Task: estimate the HSE result for a bromine dopant on a selenium site (BrSe) in Se2Te4W3 in P-6m2 (sublattice concentration 1/8).
Answer: calculated energy of the lowest unoccupied state relative to the highest occupied state 0.000 eV

Task: estimate the GW (G0W0@r²SCAN) result for an iridium dopant on a silicon site (IrSi) in β-cristobalite silica in I-42d (sublattice concentration 1/16).
Answer: calculated energy of the lowest unoccupied state relative to the highest occupied state 4.431 eV

Task: estimate the HISS result for a neutral Zn-on-N antisite in Sc3ZnN in Imma (30-atom cell) (remark: doubtful: the moment doesn't fit the electron count, so bands are partly filled on this k-mesh).
Answer: calculated energy of the lowest unoccupied state relative to the highest occupied state 0.000 eV, total spin moment ms of the cell 0.750 μB and maximum local spin moment 0.092 μB

Task: estimate the GGA-PBEsol result for an indium dopant on a cadmium site (InCd) (site 2 of 2) in ordered Mg0.2Cd0.4Hg0.4Te in Cm (sublattice concentration 1/6).
Answer: calculated energy of the lowest unoccupied state relative to the highest occupied state 0.000 eV

Task: estimate the vdW-DF3-opt2 result for Te substituting for S (site 5 of 6) in Mo2SnS6 in P3m1 (1 in 24).
Answer: calculated energy of the lowest unoccupied state relative to the highest occupied state 0.000 eV

Q: What does r²SCAN+D3(BJ) give for neutral oxygen in an interstitial position (O_i) in ordered In0.875Ga0.125As0.75Sb0.25 in Pm (32-atom supercell)?
A: The calculated energy of the lowest unoccupied state relative to the highest occupied state is 0.000 eV.

Q: What does r²SCAN+SOC give for a neutral Ru vacancy in ZrRu2Sn in P4/mmm (32-atom cell)?
A: The calculated energy of the lowest unoccupied state relative to the highest occupied state is 0.000 eV.

Q: What does HISS give for Cr substituting for Ge in Cu2ZnGeTe4 in I-4 (1 in 4) (remark: doubtful: the moment doesn't fit the electron count, so bands are partly filled on this k-mesh)?
A: The calculated energy of the lowest unoccupied state relative to the highest occupied state is 0.000 eV, the total spin moment ms of the cell is 2.75 μB and the maximum local spin moment is 3.622 μB.

Q: What does HSE give for a boron dopant on a carbon site (BC) (site 2 of 2) in C2KPdRb in P3m1 (sublattice concentration 1/12)?
A: The calculated energy of the lowest unoccupied state relative to the highest occupied state is 0.000 eV.

Q: What does BEEF-vdW give for a germanium dopant on a phosphorus site (GeP) in Al3N2P in I-4m2 (sublattice concentration 1/9)?
A: The calculated energy of the lowest unoccupied state relative to the highest occupied state is 0.000 eV.

Task: estimate the HSE result for a selenium dopant on a chlorine site (SeCl) (site 1 of 2) in Cl3Li6N in P-3m1 (sublattice concentration 1/12).
Answer: calculated energy of the lowest unoccupied state relative to the highest occupied state 0.000 eV

Q: What does HSE give for a neutral indium-on-arsenic antisite (InAs) in ordered In0.25Ga0.75As0.5Sb0.5 in C2 (32-atom supercell)?
A: The calculated energy of the lowest unoccupied state relative to the highest occupied state is 0.000 eV.

Task: estimate the r²SCAN result for chalcopyrite cadmium germanium arsenide.
Answer: calculated energy of the lowest unoccupied state relative to the highest occupied state 0.105 eV

Q: What does mBEEF give for a neutral missing gallium atom (VGa) (site 4 of 6) in Al2As5Ga6N3 in P1 (32-atom supercell)?
A: The calculated energy of the lowest unoccupied state relative to the highest occupied state is 0.000 eV.

Q: What does HSE give for a neutral S-on-Mo antisite in Sn2WMo2S10 in P1 (30-atom cell)?
A: The calculated energy of the lowest unoccupied state relative to the highest occupied state is 0.068 eV.

Task: estimate the optB88-vdW result for an arsenic dopant on a magnesium site (AsMg) in wurtzite magnesium telluride (sublattice concentration 1/18).
Answer: calculated energy of the lowest unoccupied state relative to the highest occupied state 0.348 eV